Simulation summary

According to RPBE on r2SCAN geometries, Pt$_\text{i}$ migration in HfB$_{2}$ (P6/mmm, No. 191) (remark: not checked against measurements; may not be converged with the cell's size) has a dissolution energy of Pt at the rate-limiting saddle point (reference: bulk platinum) of 12.32 eV.